{"formula": "Ni2VGe", "sg": "P4/mmm", "xc": "r2SCAN", "magnetic moment [μ_B/atom]": 0.6}
{"formula": "Sr2MnO4", "sg": "I4/mmm", "xc": "r²SCAN+U", "magnetic moment [μ_B/atom]": 0.0}
{"formula": "Ca5Pu3N8", "sg": "R-3m", "xc": "r2SCAN", "magnetic moment [μ_B/atom]": 0.6}
{"formula": "CuScF5", "sg": "C2/c", "xc": "r²SCAN+U", "magnetic moment [μ_B/atom]": 0.0}
{"formula": "Fe-Cu-Al compound FeCu3Al4", "sg": "No. 123", "xc": "r2SCAN", "magnetic moment [μ_B/atom]": 0.0}
{"formula": "WO2F", "sg": "Pc", "xc": "r²SCAN+U", "magnetic moment [μ_B/atom]": 0.0}
{"formula": "Mg-Fe compound Mg13Fe", "sg": "No. 12", "xc": "r2SCAN", "magnetic moment [μ_B/atom]": 0.0}
{"formula": "Sc2MgFeC (scandium magnesium iron carbide)", "sg": "No. 123", "xc": "r2SCAN", "magnetic moment [μ_B/atom]": 0.0}